Simulation summary

compound  case  method  remark  electronic reaction energy [eV]  reaction free energy with each gas at 1 bar (200 °C) [eV]  reaction free energy with each gas at 1 bar (300 °C) [eV]  reaction free energy with each gas at 1 bar (400 °C) [eV]
the reaction 1/2 [ScCl3]2(g) + 5/4 SiH3Cl(g) → ScSi(s) + 1/4 SiHCl3(g) + 7/2 HCl(g)  -  rev-vdW-DF2  this method missed its lab check, putting depositions too far uphill  3.72  2.62  2.40  2.18
reaction Ni(acac)2(g) + Si2H6(g) → Ni(s) + 2 SiH3OC(CH3)(CHC(CH3)(O))(g)  acac: acetylacetonate  r²SCAN+rVV10//rev-vdW-DF2  this method missed its lab check, putting depositions too far uphill  -0.87  -0.93  -0.94  -0.96
reaction 1/3 [CuCl]3(g) + 1/2 H2O(g) → Cu(s) + 1/4 O2(g) + HCl(g)  -  RPBE//rev-vdW-DF2  this method missed its lab check, putting depositions too far uphill  1.17  0.89  0.85  0.81
reaction 13 ZrSi2(s) + Zr(CH3)2Cp2(g) → 14 ZrSi(s) + 12 SiC(s) + 8 H2(g)  -  optB88-vdW//rev-vdW-DF2  this method missed its lab check, putting depositions too far uphill  -6.67  -11.03  -11.61  -12.19
reaction Ir(acac)3(g) + 9/2 O2(g) → Ir(s) + 15 CO(g) + 21/2 H2(g)  acac: acetylacetonate  RPBE//rev-vdW-DF2  this method missed its lab check, putting depositions too far uphill  -0.69  -17.45  -20.33  -23.22
reaction 13 Al(CH3CH(CH2)CH3)3(g) + 2 IrF6(g) → Ir2Al9(s) + 4 AlF3(g) + 39 CH3C(CH2)CH3(g) + 39/2 H2(g)  -  RPBE//rev-vdW-DF2  this method missed its lab check, putting depositions too far uphill  -13.70  -52.82  -59.78  -66.76
reaction 3 HfF4(g) + 4 NH3(g) → Hf3N4(s) + 12 HF(g)  -  RPBE//rev-vdW-DF2  this method missed its lab check, putting depositions too far uphill  13.44  10.55  10.03  9.50
reaction ZrSi2(s) + SiCl4(g) → 3 Si(s) + ZrCl4(g)  -  rev-vdW-DF2  this method missed its lab check, putting depositions too far uphill  -0.61  -0.74  -0.77  -0.80
RhF₆/Zn(C₂H₅)₂ process for Rh, RhF₆(g) + 3 Zn(C₂H₅)₂(g) → Rh(s) + 3 ZnF₂(g) + 3 C₂H₄(g) + 3 C₂H₆(g)  -  rev-vdW-DF2  this method missed its lab check, putting depositions too far uphill  -8.06  -11.40  -12.05  -12.69
reaction W((CH3)3CN)2(N(CH3)2)2(g) + 2 Zn(C2H5)2(g) → W(s) + 2 Zn(g) + 2 CH3C(CH2)CH3(g) + 4 C2H4(g) + 4 HCN(g) + 7 H2(g)  -  rev-vdW-DF2  this method missed its lab check, putting depositions too far uphill  13.46  0.97  -1.21  -3.39
reaction 6 Al(C2H5)3(g) + 1/2 [ScI3]2(g) → Al3Sc(s) + 3 Al(C2H5)2I(g) + 6 C2H4(g) + 6 C2H6(g)  -  RPBE//rev-vdW-DF2  this method missed its lab check, putting depositions too far uphill  -0.51  -5.69  -6.71  -7.69
reaction Ta((CH3)3CN)(N(CH3)2)3(g) + 2 SiH2Cl2(g) → TaSi2(s) + CH3C(CH2)CH3(g) + 2 CH3NCH2(g) + 2 HCN(g) + 7/2 H2(g) + 4 HCl(g)  -  RPBE//rev-vdW-DF2  this method missed its lab check, putting depositions too far uphill  8.29  0.87  -0.44  -1.76
the reaction Hf(N(CH3)2)3Cp(g) + SiHCl3(g) → HfSi(s) + 7/2 C2H4(g) + 3 HCN(g) + CH4(g) + 3 HCl(g)  -  RPBE//rev-vdW-DF2  this method missed its lab check, putting depositions too far uphill  7.27  0.42  -0.84  -2.10
reaction 2 MoOCl4(g) + 9/4 (CH3)3CNH2(g) → Mo2N(s) + CH3C(CH2)CH3(g) + 5/4 CH3C(CH2)NH2(g) + 3/4 CO2(g) + 1/2 CO(g) + 8 HCl(g)  -  r²SCAN+rVV10//rev-vdW-DF2  this method missed its lab check, putting depositions too far uphill  6.20  0.36  -0.66  -1.68
reaction Ti(C6H6)2(g) + 2 SiH4(g) → TiSi2(s) + C6H6(g) + 3 C2H4(g) + H2(g)  -  optB88-vdW//rev-vdW-DF2  this method missed its lab check, putting depositions too far uphill  -0.98  -2.13  -2.44  -2.74
reaction Co(tmeda)Cl2(g) + 4/21 O3(g) → Co(s) + 6/7 tmeda(g) + 2/7 HCN(g) + 4/7 CO(g) + 2 HCl(g)  tmeda: tetramethylethylenediamine  optB88-vdW//rev-vdW-DF2  this method missed its lab check, putting depositions too far uphill  0.84  -1.23  -1.59  -1.95
reaction Pt(acac)2(g) + 5 H2(g) → Pt(s) + 4 CO(g) + 6 CH4(g)  acac: acetylacetonate  rev-vdW-DF2  this method missed its lab check, putting depositions too far uphill  -1.25  -4.36  -5.05  -5.72
the reaction 5 Mo(C6H6)2(g) + 3 SiH3N(CH3)2(g) → Mo5Si3(s) + 10 C6H6(g) + 3 CH3NCH2(g) + 6 H2(g)  -  rev-vdW-DF2  this method missed its lab check, putting depositions too far uphill  -6.56  -14.48  -15.99  -17.50
reaction Ni(Me-amd)2(g) + 4 AlH3(N(CH3)3)(g) → NiAl3(s) + AlH2(Me-amd)(g) + CH3NC(CH3)NCH2(g) + 4 N(CH3)3(g) + 11/2 H2(g)  Me-amd: N,N'-dimethylacetamidinate  RPBE//rev-vdW-DF2  this method missed its lab check, putting depositions too far uphill  -2.73  -7.01  -7.81  -8.63
reaction 7/2 [Al(N(CH3)2)3]2(g) + ZrF4(g) → ZrAl3(s) + 4 AlF(g) + 21 CH3NCH2(g) + 21/2 H2(g)  -  optB88-vdW//rev-vdW-DF2  this method missed its lab check, putting depositions too far uphill  42.85  15.59  10.77  5.94
reaction 5/2 HfSi(s) + SiHCl3(g) → 7/4 HfSi2(s) + 3/4 HfCl4(g) + 1/2 H2(g)  -  optB88-vdW//rev-vdW-DF2  this method missed its lab check, putting depositions too far uphill  -0.93  -1.14  -1.17  -1.21
ZrAl₂(s) formation via ZrCl₄(g) + 6 Al(CH₃)₃(g) → ZrAl₂(s) + 4 Al(CH₃)₂Cl(g) + 10 CH₃(g)  -  RPBE//rev-vdW-DF2  this method missed its lab check, putting depositions too far uphill  15.99  10.72  9.79  8.88
reaction TaBr₅(g) + 5 N₂H₄(g) → TaN(s) + 2 N₂(g) + 5 HBr(g) + 5 NH₃(g), per TaBr₅ consumed  -  RPBE//rev-vdW-DF2  this method missed its lab check, putting depositions too far uphill  -4.30  -9.08  -9.89  -10.69
reaction HfF₄(g) + 8 SiH₃Cl(g) → HfSi₂(s) + 4 SiCl₂(g) + 2 SiF₂(g) + 12 H₂(g), per HfF₄ consumed  -  RPBE//rev-vdW-DF2  this method missed its lab check, putting depositions too far uphill  8.22  2.42  1.35  0.26